Computed values

formula  space group  system  functional  density of states N(E) averaged over approximately E_F ± 0.4 eV [states/eV per atom]
Ti4GeSi7  C2  gallium dopant on a silicon site (GaSi) (site 1 of 5), 4.76% Ga doping  LDA  0.369